aluminium nitride, Ti at the Al position neighboring a H interstitial defect (Ti_Al–H_i), charge state 0; r2SCAN meta-GGA (remark: such values missed their lab check); initial-state N 1s binding-energy shift from the perfect crystal (mean over 2 atoms 1.9 Å from the defect's centre, the lower in value of 2 sorts there): 0.21 eV; initial-state N 1s binding-energy shift from the perfect crystal (one atom 1.9 Å from the defect's centre, the higher in value of 2 sorts there): 0.38 eV; initial-state N 1s binding-energy shift from the perfect crystal (one atom 2.9 Å from the defect's centre, the 3rd highest in value of 3 sorts there): -0.29 eV; initial-state N 1s binding-energy shift from the perfect crystal (mean over 2 atoms 2.9 Å from the defect's centre, the 2nd highest in value of 3 sorts there): -0.09 eV; initial-state N 1s binding-energy shift from the perfect crystal (one atom 2.9 Å from the defect's centre, the highest in value of 3 sorts there): 0.11 eV; initial-state N 1s binding-energy shift from the perfect crystal (one atom 3.5 Å from the defect's centre): 0.19 eV
Si (Fd-3m), ordered alloy with Ge on 1 of 16 Si sites, neutral Si15Ge cell of symmetry F-43m, in tension along [111], other stresses relaxed; RPBE; true tensile stress (at 1% tensile strain): 1.69 GPa; true tensile stress (at 2.5% tensile strain): 4.12 GPa; true tensile stress (at 5% tensile strain): 7.89 GPa; true tensile stress (at 7.5% tensile strain): 11.2 GPa; true tensile stress (at 10% tensile strain): 14.0 GPa; true tensile stress (at 12.5% tensile strain): 16.1 GPa
gas-phase reaction Sc(iPr)3 → ScH(iPr)2 + propene; transition-state theory on PBE0-D3(BJ) (remark: not checked against measurements; the saddle lies below the separated products); log10 of the high-pressure rate constant in s⁻¹ (200 °C): 4.8; log10 of the high-pressure rate constant in s⁻¹ (300 °C): 6.2; log10 of the high-pressure rate constant in s⁻¹ (400 °C): 7.2
4H-carborundum (P63mc), W interstitial defect (W_i), 4H polytype, charge +1, spin 1/2, about C3v symmetry, nucleus: Si with 4 C at 1.83 to 1.88 Å, 3.99 Å from the atom with the most spin, mean of 3 alike; r2SCAN on HSE06 geometries (remark: the isotropic part lacks core polarization); isotropic ²⁹Si hyperfine coupling a: 3.11 MHz; axial ²⁹Si hyperfine coupling b (A∥ = a + 2b): -0.49 MHz
hcp Ru(0001) / ~10 Å melt-quenched Ti3SiN4 / hcp Ru(0001) junction, 3 small samples computed, value for the lowest in energy, bottom layer written first and top layer last, close-packed atomic rows parallel; RPBE (remark: the same calculation in r2SCAN missed its lab check; a learned potential made the glass); rigid work of separation (at the weakest rigid cut): 3.01 J/m²; relaxed work of separation (at the weakest rigid cut): 2.11 J/m²; rigid work of separation (between the lower Ru and the Ti3SiN4): 3.01 J/m²; rigid work of separation (between the Ti3SiN4 and the upper Ru): 3.41 J/m²
Ir6 cluster adsorbed on clean alpha-Al2O3(0001), no chemical reaction with the support; r2SCAN+rVV10 (remark: this method missed its lab check; the flat form isn't level); energy of the heaped or upright form less the flat-lying form: -0.12 eV
Ni segregant at the Σ11 (113)[1-10] STGB in fcc Cu, one impurity atom per 0.85 nm²; RPBE (remark: only its sign in r2SCAN was checked against measurements); Rice-Wang change in the work of separation per solute atom (negative if embrittling) (solute at its most stable site on either fracture surface): -0.03 eV
adsorbate-free Mo(110), C atom (bonded to H, 2 C and Co; one of 5 alike) of intact adsorbed CoCp(CO)2, θ = 0.89 nm⁻²; RPBE ΔSCF on r2SCAN+rVV10 geometries (remark: its lab check passed, but had no case like this); core-level C 1s binding energy (from the Fermi level, calibrated to one measured line): 284.55 eV
Si adatom on CaSi(110) (CrB-type, Ca-terminated), unreconstructed, termination with the lowest surface energy; RPBE (remark: not checked against measurements; its lowest form is Si vacancy plus 2 × Si adatom; uses lower magnetic states in which it wasn't relaxed; this ideal face wouldn't be stable in equilibrium); effective formation energy (against the bulk, stoichiometric crystal at 300 °C): -0.12 eV
gas-phase reaction Al(iPr-amd)3 → Al(iPr-amd)2 + iPr-amd, iPr-amd: N,N'-diisopropylacetamidinato; PBE0-D3(BJ); shortest Al-N distance to the leaving ligand in the reactant: 2.018 Å; longest Al-N distance to the leaving ligand in the reactant: 2.028 Å; total Wiberg-Mayer bond order to the leaving ligand: 0.88; Bader charge on the leaving ligand in the reactant: -0.84 e; electronic dissociation energy to unrelaxed fragments: 507 kJ/mol
underdense amorphous InGaZnO4 of density 4.75 g/cm³, O atom (neighbours Ga at 1.84 Å (which has 3 O), In at 2.14 Å (5 O), In at 2.17 Å (5 O); 2.83 Å from the defect) at interstitial H (charge -1; as H on metal; nearest metals Ga at 1.6 Å, Zn at 2.1 Å, Ga at 3.2 Å, Zn at 3.4 Å and In at 3.7 Å); r2SCAN meta-GGA (remark: not checked against measurements; a learned potential made the glass; usually not the lowest form at this charge; without the cell's charged background, about 0.2 eV higher per unit of positive charge; with the core hole its sign may differ); initial-state O 1s binding-energy shift (relative to its element's mean in the defect-free film): -0.75 eV; initial-state O 1s binding-energy shift (relative to the same atom without the defect): -0.33 eV
interstitial Cl in amorphous Ga-Zn oxide (Ga:Zn = 5:1), at a site where it rests at charge -1 as a chloride ion, with Cl bonded to Zn at 2.26 Å, Ga at 2.49 Å, Zn at 2.76 Å, Fermi level at the conduction band minimum, against ½Cl2; HSE06 (relaxed in HSE06) (remark: a learned potential made the glass; not checked against measurements; one site in one model); formation energy (charge -1): -1.13 eV
gas-phase dissociative electron attachment e⁻ + Si(CH2Ph)Cl3 → Si(CH2Ph)Cl2 + Cl⁻; r2SCAN-D4//ωB97X-D3(BJ) (remark: not checked against measurements); thermochemical threshold energy at 0 K: 1.08 eV
monoclinic hafnium(IV) oxide, Cr at the Hf position (CrHf), spin state with total moment 3 μB for defect charge -1 and 4 μB for defect charge -2; HISS (remark: this method missed its lab check); transition level above valence band (-1/-2): 4.99 eV; transition level below conduction band (-1/-2): 1.58 eV
the gas-phase dissociation PHF2 → PF2 + H; PBE0-D3(BJ)//ωB97X-D3(BJ) (remark: not checked against measurements); bond dissociation energy at 0 K: 3.00 eV
polar orthorhombic (Pca21) ZrO2 with Ce on 6.25% of the cation sites, (111) film at 0% biaxial strain, one quasi-random Zr30Ce2O64 cell, uniform polarization reversal with oxygen crossing the cation planes, through Pbcm; HSE06 on r2SCAN+rVV10 geometries; theoretical band gap (at the transition state): 4.00 eV
amorphous In-Ga-Zn-O (In:Ga:Zn = 1:1:4), O atom (neighbours Ga at 1.85 Å (which has 4 O), Zn at 1.93 Å (3 O), Zn at 2.23 Å (4 O), In at 2.37 Å (5 O); 3.3 Å from the defect) at an O vacancy (charge +1; the missing O was bonded to 4 Zn; nearest metals Zn at 1.9 Å, Zn at 1.9 Å, Zn at 2.7 Å, Zn at 2.7 Å and Zn at 3.4 Å); HSE06 on r2SCAN geometries (remark: not checked against measurements; a learned potential made the glass; it may ionize in a larger cell; this form is never the stable one in HSE06); isotropic ¹⁷O hyperfine coupling: -34.0 MHz; principal ¹⁷O hyperfine value (smallest in size): -25.8 MHz; principal ¹⁷O hyperfine value (middle in size): -26.2 MHz; principal ¹⁷O hyperfine value (largest in size): -50.0 MHz
gas-phase dissociative ionization e⁻ + ZnEt(NCO) → ZnEt + NCO⁺ + 2 e⁻; ωB97M-V//ωB97X-D3(BJ) (remark: not checked against measurements); thermochemical threshold energy at 0 K: 16.22 eV
potassium graphite (KC8), r²SCAN geometry, a < b < c setting; HSE06 hybrid DFT; product ρλ of resistivity and mean free path (constant mean free path, along a): 14.1 ×10⁻¹⁶ Ω m²; product ρλ of resistivity and mean free path (constant mean free path, along b): 14.0 ×10⁻¹⁶ Ω m²; product ρλ of resistivity and mean free path (constant mean free path, along c): 209 ×10⁻¹⁶ Ω m²; product ρλ of resistivity and mean free path (constant mean free path, from the conductivity's mean over directions): 20.4 ×10⁻¹⁶ Ω m²
interstitial H near SiO2 on Si-strained Si0.75Ge0.25(001), 0.4 Å inside a-SiO2 from interface 1, Si coordination number 1 (q = +1) and 1 (q = -1); HSE06 hybrid DFT (remark: one site in one model); net spin moment (charge state +1): 0.00 μB; length of the H atom's shortest bond, to Si (charge state +1): 1.465 Å; intrinsic atomic orbital (IAO) charge of the H atom (charge state +1): -0.10 e
amorphous In-Ga-Zn-O (In:Ga:Zn = 3:1:2), Zn atom (bonded to 4 O; 3.66 Å from the defect) at an O vacancy (charge +2; the missing O was bonded to 3 In and 1 Zn; nearest metals Zn at 1.9 Å, In at 1.9 Å, In at 2.6 Å, In at 2.9 Å and In at 3.0 Å); HSE06 on r2SCAN geometries (remark: such values missed their lab check; a learned potential made the glass); quadrupole coupling C_Q of ⁶⁷Zn: -27.3 MHz
thermal ALD of Ir on Ir(211) from Ir(acac)(CO)2, then NH3, doses: 10 Pa for 2 s then 100 Pa for 10 s, with 5 s purges, acac: acetylacetonate; a mean-field microkinetic model on rev-vdW-DF2 (worse than guessing on published processes) (remark: this model missed its lab check; every site acts as a step edge in the model; the precursor already loosens a ligand as it lands; the model has no sink for the precursor's carbon, so any that stays limits growth; no growth of Ir, with solid C favoured; that may be false, as this functional puts deposition too far uphill); net Ir growth per cycle (100 °C): 0.00 atoms/nm²; net Ir growth per cycle (200 °C): 0.12 atoms/nm²
amorphous In-Ga-Zn-O (In:Ga:Zn = 3:2:1), In atom (bonded to 6 O and 1 H; to 6 O without the defect; 2.27 Å from the defect) at an O vacancy holding one H (charge +1; as H on metal; the missing O was bonded to 2 In and 2 Ga; nearest metals In at 2.0 Å, Ga at 2.3 Å, In at 2.3 Å, Ga at 2.4 Å and In at 2.9 Å); LAK on r2SCAN geometries (remark: such values missed their lab check, which had only other elements; a learned potential made the glass); quadrupole coupling C_Q of ¹¹⁵In: 162 MHz
isolated neutral P–Bi atom pair, lowest-energy electronic solution found, vs. two non-interacting atoms; scalar-relativistic LDA (remark: not checked against measurements); interaction energy (0.3 Å apart): 7367.7 eV; interaction energy (0.35 Å apart): 4984.1 eV; interaction energy (0.4 Å apart): 3480.6 eV; interaction energy (0.45 Å apart): 2485.8 eV; interaction energy (0.5 Å apart): 1816.9 eV; interaction energy (0.6 Å apart): 1036.1 eV